DFT results

Compound; Case; Functional; Remark; Result
near-interface H interstitial at Al₂O₃ on Al₀.₂₅Ga₀.₇₅N(0001); 4.6 Å from interface 2 into the amorphous Al₂O₃ layer, N-polar Al₀.₂₅Ga₀.₇₅N(0001̄) in contact with a-Al₂O₃, +1 charge state bonded to 1 O, -1 charge state bonded to 2 Al; hybrid DFT (HSE06); "one site in one model; its depth differs with its charge; this method missed its lab check"; "thermodynamic charge-state transition energy (+1/-1) from the valence band top of Al₀.₂₅Ga₀.₇₅N 3.19 eV; depth of the (+1/-1) level below the Al₀.₂₅Ga₀.₇₅N conduction band minimum 0.53 eV; (+1/-1) charge transition level above the VBM of amorphous Al₂O₃ 3.85 eV; thermodynamic transition level (+1/-1), energy below the conduction band minimum of amorphous Al₂O₃ 1.59 eV"
Al on Si's site near the interface of SiO2 on the polar faces of Al0.25Ga0.75N; 5.9 Å into the amorphous SiO2 from interface 1, the metal face, (0001), of Al0.25Ga0.75N against SiO2, at a site bonded to 4 O; hybrid DFT (HSE06); "one site in one model; involves a charge at which the stack's own anions bond to each other; this method missed its lab check"; "thermodynamic charge-state transition energy (+1/0) from the valence band top of Al₀.₂₅Ga₀.₇₅N 0.11 eV; depth of the (+1/0) level below the Al₀.₂₅Ga₀.₇₅N conduction band minimum 3.61 eV; (+1/0) charge transition level above the VBM of amorphous SiO₂ 1.13 eV; thermodynamic transition level (+1/0), energy below the conduction band minimum of amorphous SiO₂ 6.34 eV"
a Si dangling bond (backed by three N) with P in place of the Si near the interface of Si3N4 on the polar faces of Al0.25Ga0.75N; 1.0 Å into the amorphous Si3N4 from interface 2, the N face, (000-1), of Al0.25Ga0.75N against Si3N4; HISS; "one site in one model; a metastable level in HSE06; the same calculation in HSE06 missed its lab check"; thermodynamic charge-state transition energy (+1/0) from the valence band top of Al₀.₂₅Ga₀.₇₅N 2.06 eV